First-principles data

compound & space group & system & functional & remark & result \\
\hline
Hf5S8Se2 & P3m1, #156 & arsenic-on-sulfur substitution (As_S) (site 6 of 8), 1 in 24 & rev-vdW-DF2 & - & calculated HOMO-LUMO gap 0.000 eV \\
ZrPdGe & P21/m & (010) surface, 3.9 Å film & PET-OMAD-S (machine-learned potential) & - & surface energy per unit area 1.98 J/m² \\
Ag8P(100) surface & I4/mmm, #139 & 8.6 Å film & HSE & doubtful: it includes the strain energy of another functional's geometry & surface energy per unit area 0.78 J/m² \\
LaOH & F-43m & (110) surface, 9.9 Å film & HSE12s & - & calculated VBM–CBM gap 4.17 eV \\
CdMgS2(010) surface & Pmc21, #26 & 21.1 Å film & r²SCAN & - & E_vac − E_CBM 3.94 eV \\
Sn6GeSi5 & Pm & Al substituting for Si (site 3 of 5), 1 in 10 & r²SCAN & - & D(E) averaged from about 0.4 eV below to about 0.4 eV above EF 0.160 states/eV per atom \\
Pd6ScSb & P4/mmm, #123 & germanium-on-antimony substitution (Ge_Sb), 1 in 4 & PET-OMAD-S (machine-learned potential) & - & energy of substitution 0.16 eV \\
Co8W & I4/mmm, #139 & - & HSEsol & - & magnetic moment 1.42 Bohr magnetons per atom \\
AlCuNiTi(110) surface & F-43m, #216 & 6.2 Å film & HSE & doubtful: it includes the strain energy of another functional's geometry & surface energy per unit area 2.02 J/m² \\
Al2GaN3(100) surface & I-4m2, #119 & 9.4 Å film & TM & doubtful: it includes the strain energy of another functional's geometry & surface energy per unit area 2.39 J/m² \\
NbSiSb & P4/nmm, #129 & - & MACE-MPA-0 (machine-learned potential) & - & E_form -0.40 eV/atom \\
In7N3P3As & Cm, #8 & silicon-on-phosphorus substitution (Si_P) (site 1 of 3), 1 in 6 & GGA-PBEsol & doubtful: it relaxed to a cell whose proportions differ from the given one's by over 8% & energy of substitution 1.44 eV \\
ZrIn2Te3(010) surface & C2/m, #12 & 6.4 Å film & vdW-DF3-opt2 & - & work function φ 4.61 eV \\
BaMgPt2Al & I-4m2 & - & r2SCAN+SOC & - & D(E) averaged from about 0.2 eV below to about 0.2 eV above EF 0.419 states/eV per atom \\
karrooite (MgTi2O5) & Cmcm & Ir substituting for Ti, 1 in 12 & MACE-MPA-0 (machine-learned potential) & - & energy of substitution 8.28 eV \\
Ga3InPAs3(010) surface & P1, #1 & 8.1 Å film & LDA & doubtful: it includes the strain energy of another functional's geometry & surface energy per unit area 0.73 J/m² \\
RuAl6Si2 & P-62m & - & PET-OMAD-S (machine-learned potential) & - & G_Hill 36.86 GPa; VRH Young's modulus 98.62 GPa; C11 178.6 GPa; C12 78.54 GPa; C13 68.86 GPa; C33 133.3 GPa \\
Pt3CaSi(100) surface & I4mm, #107 & 4.0 Å film & r²SCAN & doubtful & work function φ 4.32 eV \\
Al2ScYN4 & P2/m, #10 & neutral aluminum-on-yttrium antisite defect (Al_Y), 32-atom cell, from the pure elements & GGA-PBEsol & - & E_f 0.75 eV \\
Sn2Al3ZnCa3 & P31m, #157 & - & r²SCAN & - & D(E) averaged from about 0.4 eV below to about 0.4 eV above EF 0.303 states/eV per atom \\
CuIrBa(100) surface & C2/m, #12 & 21.2 Å film & r2SCAN+SOC & - & D(E) averaged from about 0.2 eV below to about 0.2 eV above EF 0.355 states/eV per atom \\
BaAg2SnS2Se2 & C2 & (100) surface, 4.1 Å film & HSE & - & calculated VBM–CBM gap 2.82 eV \\
CdCN2 & R-3m, #166 & aluminum-on-cadmium substitution (Al_Cd), 1 in 8 & GGA-PBEsol & - & energy of substitution -1.40 eV \\
InAsS & P21/m & Si substituting for In, 1 in 8 & GGA-PBEsol & - & lattice parameter along the a axis 3.954 Å; length of lattice vector b 3.811 Å; cell length c 8.373 Å; mean distance between the dopant and its 6 nearest neighbours 2.549 Å; volumetric strain based on volume per atom -0.974 % \\
K2OsBr6 & Fm-3m & neutral H interstitial, 36-atom cell & GGA-PBEsol & doubtful: the cell isn't fully relaxed & D(E) averaged from about 0.4 eV below to about 0.4 eV above EF 0.443 states/eV per atom; spin polarization around the Fermi energy -62.29 %; net magnetic moment of the simulation cell (spin only) 9 μB; maximum site-projected spin moment 1.457 μB \\
Co3NiGe8 & C2 & neutral Ge vacancy (site 2 of 4), 36-atom cell & LDA & - & D(E) averaged from about 0.4 eV below to about 0.4 eV above EF 0.463 states/eV per atom \\
CuMgP & P4/nmm, #129 & - & GGA-PBEsol & - & V/N 14.8 Å^3/atom \\
K3NaMo2O8 & P-3m1 & - & HSE & - & calculated largest gap near EF 6.257 eV; calculated HOMO-LUMO gap 6.257 eV \\
NaSe & P63/mmc, #194 & - & LDA & - & C44 13.15 GPa; isotropic Poisson ratio (VRH) 0.328; longitudinal sound velocity vl (polycrystalline) 3.567 km s⁻¹; transverse elastic wave velocity in the polycrystal 1.804 km s⁻¹; Debye temperature (elastic) 209.9 K \\
ZnRh5Fe4(101) surface & P4/mmm, #123 & 11.6 Å film & GGA-PBEsol & - & surface energy per unit area 2.59 J/m² \\
inverse trirutile V2WO6(100) surface & - & 4.6 Å film & HSE12s & - & calculated VBM–CBM gap 2.92 eV \\
Ga2In2Mg7 & C2/m, #12 & - & r²SCAN & - & lattice parameter along the a axis 6.935 Å; length of lattice vector b 8.510 Å; cell length c 8.513 Å \\